α-Al2O3 (R-3c), Ca on Al's site next to interstitial H, charge +1, spin 1/2, about C1 symmetry, nucleus: O with 4 Al at 1.87 to 2.24 Å and 1 O at 2.10 Å, with the most spin by hybrid DFT (HSE06) => principal component of A(¹⁷O) with the smallest absolute value 27.1 MHz, oxygen-17 hyperfine interaction tensor eigenvalue with the middle absolute value 27.4 MHz, ¹⁷O HFC principal value A$_{ii}$ (greatest in magnitude) -242 MHz, A$_{iso}$^core(¹⁷O) 75.6 MHz
baddeleyite-type HfO$_{2}$, La$_\text{Hf}$-Zr$_\text{Hf}$, charge +2, spin 3/2, about C1 symmetry, nucleus: O with 1 Zr at 2.10 Å, 2 Hf at 2.10 to 2.24 Å and 1 O at 2.31 Å, 8.02 Å from the atom with the most spin by hybrid DFT (HSE06) => principal component of A(¹⁷O) with the smallest absolute value 4.44 MHz, oxygen-17 hyperfine interaction tensor eigenvalue with the middle absolute value 4.98 MHz, ¹⁷O HFC principal value A$_{ii}$ (greatest in magnitude) -63.3 MHz, A$_{iso}$^core(¹⁷O) 19.5 MHz
monoclinic Ga$_{2}$O$_{3}$, Fe$_\text{Ga}$-Zr$_\text{Ga}$, charge +1, spin 5/2, on the Ga site with 6 O at a mean 2.00 Å and the Ga site with 6 O at a mean 2.00 Å, about C1 symmetry, nucleus: O with 2 Ga at 1.84 to 1.95 Å and 1 Fe at 1.92 Å, 1.92 Å from the atom with the most spin by hybrid DFT (HSE06) => principal component of A(¹⁷O) with the smallest absolute value -9.60 MHz, oxygen-17 hyperfine interaction tensor eigenvalue with the middle absolute value -13.1 MHz, ¹⁷O HFC principal value A$_{ii}$ (greatest in magnitude) -19.3 MHz, A$_{iso}$^core(¹⁷O) 4.20 MHz
monoclinic ZrO$_{2}$ (P2$_{1}$/c), Al$_\text{Zr}$-H$_\text{i}$, charge +1, spin 1/2, about C1 symmetry, nucleus: O with 3 Zr at 2.05 to 2.17 Å, 2.67 Å from the atom with the most spin by hybrid DFT (HSE06) (remark: a lower, rearranged state exists) => principal component of A(¹⁷O) with the smallest absolute value 1.00 MHz, oxygen-17 hyperfine interaction tensor eigenvalue with the middle absolute value 1.25 MHz, ¹⁷O HFC principal value A$_{ii}$ (greatest in magnitude) -30.2 MHz, A$_{iso}$^core(¹⁷O) 8.76 MHz